{"formula": "Y2CBr2", "sg": "R-3m", "xc": "a calculation of effective masses (r²SCAN on HSE06+D3's structure, without spin-orbit coupling)", "average hole effective mass [m_e]": 1.73, "electron density-of-states effective mass [m_e]": 2.49, "smallest principal value of the conduction-band effective mass tensor [m_e]": 0.38, "maximum directional electron effective mass [m_e]": 16.99, "vertical energy gap from the conduction band edge to the next band up [eV]": 3.33, "DOS effective mass m_d* for holes [m_e]": 5.27}
{"formula": "rhombohedral Sn2Cs2O3", "sg": "R-3m, #166", "xc": "r²SCAN+rVV10, averaged at 300 K", "average hole effective mass [m_e]": 0.27}
{"formula": "tetragonal CrLaSrS4", "sg": "I4mm, #107", "xc": "r²SCAN+rVV10, averaged at 300 K", "average hole effective mass [m_e]": 1.66}
{"formula": "tetragonal SnCa4S5", "sg": "I4/mmm, #139", "xc": "a calculation of effective masses (r²SCAN on HSE06's structure, without spin-orbit coupling)", "average hole effective mass [m_e]": 0.12, "electron density-of-states effective mass [m_e]": 0.73, "smallest principal value of the conduction-band effective mass tensor [m_e]": 0.11, "vertical energy gap from the conduction band edge to the next band up [eV]": 0.96, "DOS effective mass m_d* for holes [m_e]": 0.58, "lowest hole effective mass in any crystal direction [m_e]": 0.08}
{"formula": "monoclinic NbNa5O5", "sg": "C2/c, #15", "xc": "r²SCAN, averaged at 300 K", "average hole effective mass [m_e]": 10.49}
{"formula": "rhombohedral InY2KTe4", "sg": "R-3m, #166", "xc": "r²SCAN+rVV10, averaged at 300 K", "average hole effective mass [m_e]": 0.43}
{"formula": "rhombohedral Mg2CaLi6O6", "sg": "R-3, #148", "xc": "r²SCAN, averaged at 300 K", "average hole effective mass [m_e]": 2.25}
{"formula": "trigonal ZnMnSrAs2", "sg": "P3m1, #156", "xc": "r²SCAN, averaged at 300 K", "average hole effective mass [m_e]": 0.34}